DFT results

Compound; Space group; Case; Theory; Remark; Result
MoTa₂Ti₆(0001) surface; P3̄; 8.4 Å film; PBEsol; doubtful: the cells may differ in a second way, such as a distortion that only some of them made, so their differences needn't come from the stated change; "average nearest-neighbor distance ⟨dNN⟩ 2.613 Å; min. internuclear distance 2.581 Å"
Sr₃BaS₂H₄; Cm; -; PBEsol; -; computed band gap Eg 1.68 eV
Zn₂CdSe₃; I4̄m2; neutral Zn-on-Cd antisite, 30-atom cell, from the pure elements; LDA; doubtful: it includes the strain energy of another functional's geometry; defect formation enthalpy ΔHf 0.00 eV
Nb₄B₂SnS; P6̄m2; -; r2SCAN; -; "a-axis length 3.336 Å; c lattice constant 12.73 Å; ρ_calc 7.367 g/cm^3; average nearest-neighbor distance ⟨dNN⟩ 2.387 Å; min. internuclear distance 2.246 Å"
Al₄CaSrO₈; Imm2; neutral interstitial Al, 42-atom cell, from the pure elements; LDA; doubtful: it includes the strain energy of another functional's geometry; defect formation enthalpy ΔHf 3.47 eV
AuCs₅As₂; R3̄m; -; r2SCAN+SOC; doubtful: it includes the strain energy of another functional's geometry; ΔHf -0.55 eV/atom
CoMgO₃(0001) surface; R3̄; 4.5 Å film; r2SCAN+rVV10; -; computed band gap Eg 0.00 eV
Ga8P2As3Sb3; Pm; -; r2SCAN; -; computed occupied-unoccupied gap 0.000 eV
TiS₃; P2₁/m; substitutional I on the S site (site 1 of 3), 8.33% I; HSE06+D3(BJ); -; computed occupied-unoccupied gap 0.000 eV
InAl₃Cu₂Au₂Te₈; C2; -; PBEsol; -; ΔHf -0.24 eV/atom
GaNi₂La₂(100) surface; P4/mbm; 10.8 Å film; HSE06; -; workfunction 2.51 eV
PtRb₂Te₂(100) surface; Immm; 4.0 Å film; HSE06; -; computed band gap Eg 0.44 eV
Al₈Cd₂As₇PS₂; Pm; -; MS0; -; "strong-absorption edge at α = 10 × 10⁴ cm⁻¹ 3.410 eV; 589 nm reflectivity 24.52 %; refractive index n (λ = 589 nm) 2.962; k (589 nm) 0.000; refractive index n (λ = 193 nm) 1.774; k (193 nm) 2.566"
Ga₂Zn₂Mn₃; C2/m; -; PET-OMat-S (machine-learned potential); -; ΔHf -0.01 eV/atom
Ru₆V₅Mg; Immm; -; MACE-MPA-0 (machine-learned potential); -; ΔHf -0.29 eV/atom
CaGa2Sn; P4/mmm; -; r2SCAN; -; density of electronic states g(E) within roughly 0.4 eV on either side of the Fermi level 0.443 states/eV per atom
GaAu₆Mg₅; C2/m; neutral vacancy on the Mg sublattice (next to 8 Au and 6 Mg), 24-atom cell, from the pure elements; revTPSS; doubtful: it includes the strain energy of another functional's geometry; defect formation enthalpy ΔHf 1.82 eV
U3Pd2PtIn3; P-6; -; r2SCAN+SOC; -; computed band gap Eg 0.00 eV
InZnY₂(110) surface; Fm3̄m; 10.3 Å film; r2SCAN; -; surface energy per unit area 1.08 J/m^2
CoIr(101̄1) surface; P3̄m1; 6.6 Å film; r2SCAN; -; surface energy per unit area 2.77 J/m^2
Ag₉Ge₂O₈I; C2/m; substitutional Cl on the O site (site 3 of 3), 1 in 16; r2SCAN; -; density of electronic states g(E) within roughly 0.4 eV on either side of the Fermi level 0.053 states/eV per atom
Y6Cu6TeSe2; P-62m; -; r2SCAN; -; "density of electronic states g(E) within roughly 0.4 eV on either side of the Fermi level 0.590 states/eV per atom; mixing energy relative to Y₂Cu₂Te and Y₂Cu₂Se in the P6̄m2 structure 5.860 meV/atom"
TiZnF₆; Fm3̄m; neutral Ti-on-Zn antisite, 32-atom cell; MVS; -; "total magnetic moment per cell 2 μ_B; largest on-site spin moment 0.853 μ_B"
Al₂Ga₂NP₃(112̄0) surface; P3m1; 3.7 Å film; HSE12; doubtful: it includes the strain energy of another functional's geometry; surface energy per unit area 0.40 J/m^2